Computed values

Pb3Sn3S4Se2 in P3m1, +1% uniaxial strain along [0001] / PET-OMat-S (machine-learned potential) (remark: without LO-TO splitting) / highest zone-center phonon frequency 220 cm⁻¹
ordered Ga0.75Al0.25N in #215 / DFT-r2SCAN / volume 11.2 Å³ per atom
ordered Sr0.5Ca0.5S in #166, +3% (10-10) biaxial strain / SCAN+rVV10 / energy relative to the unstrained cell 16.19 meV/atom / mean in-plane stress, positive in tension 3.268 GPa
HfScTa4 in #216 / r2SCAN+rVV10+SOC / volume 20.0 Å³ per atom
AlGaAs2O8 in I-4m2 / DFT-r2SCAN / mean electronic relative permittivity 3.705 / long-wavelength refractive index (mean over directions) 1.925
C2BrNO in #2, at a pressure of 1.5 GPa / DD-PBE0 / calculated smallest direct gap 5.965 eV
ordered Sr2AsBr0.5I0.5 in #166 / DFT-r2SCAN / mean electron effective mass 0.44 electron masses
W4S5Se3 in P3m1, at 1 GPa / HSE06+D3(BJ) / lowest optical phonon at the zone centre (negative if imaginary) 24.73 cm⁻¹